Calculated properties

Compound & Case & Theory & Quadrupole coupling eQVzz/h of ²⁷Al [MHz] & Net spin on the atom (in its Voronoi cell) [electrons] \\
\hline
aluminum nitride & (Ti_Al–C_N) defect complex, charge -1, spin 1/2, about Cs symmetry, nucleus: Al with 4 N at 1.87 to 1.90 Å, 3.03 Å from the atom with the most spin, mean of 2 alike & r2SCAN on HSE06 geometries & 1.36 & 0.005 \\